Computed values

DFT (r2SCAN) predicts that a hydroxyl's O at interstitial H (charge +1) in InGaZnO4 (amorphous, quench rate = 270 K/ps) (remark: such values missed their lab check; a learned potential made the glass; some sites include a lasting rearrangement of the glass) has a ¹⁷O C_Q magnitude (mean of 32 sites) of 5.56 MHz, a lower end of the range of ¹⁷O C_Q magnitudes across 32 sites of 2.76 MHz, a greatest magnitude of C_Q = e²qQ/h for ¹⁷O among 32 sites of 7.03 MHz, a 1σ width of the distribution of oxygen-17 quadrupolar coupling (C_Q) magnitudes over 32 sites of 0.97 MHz, a ¹⁷O NMR quadrupolar coupling magnitude abs(C_Q), averaged over the 6 sites with 2 O–In and 1 O–Zn bonds each of 5.35 MHz and a ¹⁷O NMR quadrupolar coupling magnitude abs(C_Q), averaged over the 4 sites with 1 O–In and 1 O–Ga bonds each of 6.27 MHz.